First-principles data

Fe migration by the vacancy mechanism in Os [P63/mmc] (on Os's site, paired with a vacancy of Os) was studied in optB86b-vdW on r2SCAN geometries (remark: the same calculation in r2SCAN missed its lab check on differences between solutes), where its activation energy of diffusion with equilibrium vacancies equals 6.04 eV and its activation energy of diffusion at a fixed vacancy concentration equals 2.74 eV.

Within HSE06, the carbon-vacancy pair (C_Si–V_O) in alpha-quartz SiO2 [P3_221, no. 154] (spin magnetic moments of 0 and 1 μB in charge states -2 and -3, respectively, metastable in charge state -2) (remark: it has rearranged away from the named sites; an unsure charge correction; one vibration describes it poorly; such values missed their lab check) is found to have a Huang Rhys factor (charge -2, from the geometry of charge -3) of 55, an effective phonon energy (charge -2, along the -2/-3 configuration coordinate) of 43 meV and an effective phonon energy (charge -3, along the -2/-3 configuration coordinate) of 20 meV.

Within r2SCAN ΔSCF, the oxygen-silicon pair (O_C–Si_C) in 4H-SiC [P6_3mc, no. 186] (4H polytype, charge 0, on the C site with 4 Si at 1.89 Å, atom: O with 2 Si at 1.67 Å, part of the defect) (remark: such values missed their lab check) is found to have a core-level O 1s binding-energy shift (relative to O on C's site at charge +2) of -2.81 eV, an initial-state part of the O 1s shift (relative to O on C's site at charge +2) of -3.39 eV and a final-state (screening) part of the O 1s shift (relative to O on C's site at charge +2) of 0.58 eV.

An O atom (bonded to 3 Ga and 1 Zn; 3.04 Å from the defect) at an O vacancy with one H 3.5 Å away (charge -1; as H on metal; the missing O was bonded to 1 In and 3 Zn; the metals nearest to the vacant site are In at 1.6 Å, In at 1.8 Å, Zn at 2.0 Å, Zn at 3.6 Å and In at 3.9 Å) in InGaZnO4 quenched into the amorphous state at 270 K ps⁻¹ was studied in HSE06 on r2SCAN geometries (remark: such values missed their lab check; a learned potential made the glass; metals trap two of the electrons, and in HSE06 such forms are almost never as stable as charge +1; includes a lasting rearrangement of the glass), where its quadrupole coupling C_Q of ¹⁷O equals -3.48 MHz.

Within r²SCAN, silicon replacing hafnium in ferroelectric orthorhombic HfO2 (spin magnetic moments of 0 and 1 μB in charge states 0 and -1, respectively, metastable in charge state 0) (remark: this method missed its lab check) is found to have a transition level above valence band (0/-1) of 4.09 eV and a transition level below conduction band (0/-1) of 0.85 eV.

NH2 adsorbed on Ru(10-15) precovered with 1.8 (Cp) per nm² (1.69 nm² cell) was studied in rev-vdW-DF2, where its shortest bond from adsorbate N to surface Ru equals 2.08 Å and its N-H bond length within the adsorbate equals 1.02 Å.

The gallium-cobalt pair (Ga_Si–Co_i) in Si-I (charge q = 0, electron spin 1, symmetry ≈ C_3v) was studied in HSE06, where its net spin on all the Co atoms equals 1.81 electrons, its net spin on all the Ga atoms equals 0.05 electrons and its net spin on all the Si atoms equals 0.14 electrons.

Within PBE0-D3(BJ)/SMD//B3LYP-D4 with no outer waters, the aqueous conversion of [Cu(C2H2N3)(C2H3N3)(H2O)3]⁺ (square pyramidal, doublet, ligand bound by 2 ring N, protonated at ring N) to [Cu(C2H3N3)2(OH)(H2O)]⁺ (square planar, doublet, ligand bound by 2 ring N, protonated at ring N ×2) (balanced by liquid water; ligand, in any protonation state: 1,2,4-triazole) (remark: not checked against measurements) is found to have a standard Gibbs energy change at 25 °C of 21.6 kJ/mol.

Within r2SCAN on HSE06 geometries, vanadium replacing aluminum in wurtzite AlN (charge -1, spin 3/2, about C1 symmetry, nucleus: Al with 4 N at 1.84 to 1.91 Å, 3.14 Å from the atom with the most spin) is found to have a quadrupole coupling eQVzz/h of ²⁷Al of -4.59 MHz and a net spin on the atom (in its Voronoi cell) of 0.012 electrons.

The lanthanum-yttrium pair (La_Zr–Y_Hf) in HfZrO4 [Pc, no. 7] (ordered alloy, ground-state structure in each charge state) was studied in r²SCAN (remark: the pair may not be bound; not checked against measurements), where its relaxation volume (charge -2, Fermi level at the valence band top) equals 22.0 Å³, its relaxation volume (charge -2, Fermi level at the conduction band bottom) equals 17.8 Å³, its slope of the formation energy with tensile biaxial strain in the (001) plane (charge -2, Fermi level at the valence band top) equals -378 meV/% and its slope of the formation energy with tensile strain under uniaxial stress along [100] (charge -2, Fermi level at the valence band top) equals -60 meV/%.

Interstitial C in monoclinic ZrO2 [P21/c] (net spin 1 μB at charge -1 and 0 μB at charge -2, in a metastable form at charge -1) was studied in HISS (remark: one charge is never the lowest (negative U)), where its mass-weighted displacement ΔQ between the charge states (-1/-2) equals 2.30 amu^½ Å and its largest displacement of an atom between the charge states (-1/-2) equals 0.27 Å.

Within r2SCAN on r2SCAN+rVV10 geometries, a B atom (in BCl; bonded to Cl, and to 3 O of the surface) of the adsorbed product of the step O-H* + O-BCl2* → (O)2BCl* + HCl (earlier: BCl3 binds at O-H and loses Cl as HCl) on hydroxylated α-Al2O3(0001) slab carrying 15.3 bridging OH groups per square nanometer of surface (surface concentration Γ = 0.73 nm⁻²) (remark: the product may have lower forms) is found to have a Bader charge of B (ground state) of 2.31 e, a Bader charge of B (with the core hole, counting its charge) of 1.70 e and an adsorbate's gain of Bader electrons with the core hole (which overstates the charge transfer) of 1.09.